HSE06 on r2SCAN geometries gives an O atom (bonded to 1 Ga and 3 Zn; 3.97 Å from the defect) at an O vacancy (charge 0; the missing O was bonded to 1 Ga and 3 Zn; nearest metals Zn at 1.4 Å, Ga at 1.7 Å, Zn at 1.9 Å, Zn at 2.4 Å and Zn at 3.4 Å) in amorphous Ga-Zn oxide (Ga:Zn = 1:2) (remark: such values missed their lab check; a learned potential made the glass) a C_Q (e²qQ/h) of ¹⁷O of 2.88 MHz.